Computed values

| Formula | Symmetry | System | Method | Remark | Defect formation energy [eV] |
|---|---|---|---|---|---|
| GaAl4P2Sb3 | Imm2 | neutral Ga-on-Al antisite (next to 1 P and 3 Sb), 30-atom cell, from the pure elements | SCAN+rVV10 | doubtful: it includes the strain energy of another functional's geometry | 0.23 |